We ran PBE0 on a two-dimensional (2D) nanosheet of SnBiSbSe₄ (R3m, No. 160) (1-layer) (remark: doubtful) and found that its electron affinity χ is 4.66 eV.
We ran HSE06@PBE on the (110) facet of stishovite (silicon(IV) oxide) (P4₂/mnm, No. 136) (6.0 Å slab) and found that its electron affinity χ is 3.44 eV. In experiments on SiO2 (phase not stated), the electron affinity is 0.9 eV.
We ran DFT-LDA on the (110) surface of MgCdTe2 (I-42d) (9.1 Å film) and found that its electron affinity χ is 3.90 eV.
When a (110)-oriented CsBrF surface (I4/mmm, No. 139) (6.1 Å slab) is calculated with HSE06@PBE, the electron affinity χ is 2.53 eV.
When a two-dimensional (2D) nanosheet of In₂GaS₃ is calculated with GGA-PBEsol, the electron affinity χ is 4.22 eV.
When a sheet of CdSnS2 (R3m) (1 layer) is calculated with PBE0@PBE (remark: doubtful), the electron affinity χ is 4.87 eV.
When a (112̄0)-oriented ordered Mg₀.₅Hg₀.₅Se surface (R3m, No. 160) (10.7 Å slab) is calculated with rVV10, the electron affinity χ is 4.71 eV.
When a (112̄0)-oriented silver gallate surface (P3m1, No. 156) (6.4 Å slab) is calculated with WC (remark: doubtful: the cells may differ in a second way, such as a distortion that only some of them made, so their differences needn't come from the stated change), the electron affinity χ is 5.46 eV.
When a (0001)-oriented beta-trigermanium tetranitride surface (P6₃/m, No. 176) (7.7 Å slab) is calculated with GGA-PBEsol, the electron affinity χ is 5.14 eV.
When the (100) surface of rutile SnO2 (P42/mnm) (9.7 Å film) is calculated with GGA-PBE, the electron affinity χ is 6.55 eV. When SnO2 (P42/mnm) is measured, the electron affinity is 4.8 eV.
We ran DFT-LDA on a (001)-oriented monoclinic zirconium(IV) oxide surface (10.4 Å slab) and found that its electron affinity χ is 4.02 eV. In the lab, ZrO2 (phase not stated) shows an electron affinity of 2.5 eV.
We ran GGA-PBE on a (112̄0)-oriented Cs₂PtCl₃I₃ surface (R3m, No. 160) (12.1 Å slab) and found that its electron affinity χ is 4.75 eV.
We ran revPBE+D3(BJ) on a (112̄0)-oriented indium gallium zinc oxide surface (R3m, No. 160) (5.0 Å slab) and found that its electron affinity χ is 4.43 eV.
When a sheet of InTeI (P21/c) (2 layers) is calculated with HSE06@PBE, the electron affinity χ is 4.35 eV.
When the (11-20) surface of In2CS (P3m1) (5.7 Å film) is calculated with GGA-PBE, the electron affinity χ is 4.37 eV.
We ran GGA-PBE on a (112̄0)-oriented Al₂GaP₂As surface (P3m1, No. 156) (3.9 Å slab) and found that its electron affinity χ is 3.71 eV.
We ran HSE06@PBE on a (0001)-oriented alpha-gallium sesquioxide surface (4.5 Å slab) and found that its electron affinity χ is 3.31 eV. Experimentally, Ga2O3 (β) has an electron affinity of 4 eV (bulk).
When a (100)-oriented CdZn₂S₃ surface (I4̄m2, No. 119) (7.9 Å slab) is calculated with RPBE, the electron affinity χ is 3.85 eV.
We ran GGA-PBEsol on a two-dimensional (2D) nanosheet of GaAlO₃ (R3m, No. 160) (1-layer) (remark: doubtful) and found that its electron affinity χ is 4.47 eV.
We ran optB88-vdW on a two-dimensional (2D) nanosheet of ordered InSe₀.₅S₀.₅ (R3m, No. 160) (4-layer-thick film) (remark: doubtful) and found that its electron affinity χ is 5.67 eV.
When a (100)-oriented germanium(IV) oxide surface (P4₃2₁2, No. 96) (10.0 Å slab) is calculated with r²SCAN, the electron affinity χ is 5.01 eV.
When a two-dimensional (2D) nanosheet of aluminium monoselenide (C2/m, No. 12) (1-layer) is calculated with r2SCAN+D3(BJ), the electron affinity χ is 3.37 eV.
When a (100)-oriented ordered Zr₀.₅Ti₀.₅O₂ surface (I4̄m2, No. 119) (7.8 Å slab) is calculated with GGA-PBE, the electron affinity χ is 3.93 eV.
We ran DFT-LDA on a (001)-oriented film of aluminium nitride (t ≈ 10 Å, outermost Al atoms replaced with In) and found that its electron affinity χ is 1.81 eV.
We ran HSE06@PBE on a two-dimensional (2D) nanosheet of gallium monosulfide and found that its electron affinity χ is 3.51 eV.
When a (100)-oriented ordered ZnSe₀.₅Te₀.₅ surface (Pmn2₁, No. 31) (6.2 Å slab) is calculated with HSE06@PBE, the electron affinity χ is 3.17 eV.
We ran GGA-PBE on the (100) surface of Ge5Si (Imm2) (4.0 Å film, hydrogen-capped) and found that its electron affinity χ is 2.96 eV.
We ran r2SCAN+D3(BJ) on a (110)-oriented chalcopyrite-type zinc germanium diphosphide surface (9.7 Å slab) and found that its electron affinity χ is 4.64 eV. In the lab, ZnGeP2 (I-42d) shows an electron affinity of 3.58 eV.
When a two-dimensional (2D) nanosheet of WSSe (R3m, No. 160) (3-layer-thick film) is calculated with r²SCAN (remark: doubtful), the electron affinity χ is 3.32 eV.
We ran rev-vdW-DF2 on the (010) surface of gamma-Y2Si2O7 (P21/c) (16.2 Å film) and found that its electron affinity χ is 2.58 eV.
We ran HSE06@PBE on a two-dimensional (2D) nanosheet of bismuth tellurium iodide (P3m1, No. 156) (2-layer-thick film) (remark: doubtful) and found that its electron affinity χ is 4.46 eV.
We ran PBE0@PBE on a (101̄0)-oriented 2H-carborundum surface (P6₃mc, No. 186) (film thickness: 8.0 Å, termination: H) and found that its electron affinity χ is 1.35 eV.